At the r2SCAN on PBEsol geometries level, a random distribution of Cl on the Rh sublattice of cubic Rh in Fm3̄m (2.9 per 100 lattice sites) shows a DOS at E_F of 1.2 states/(eV atom).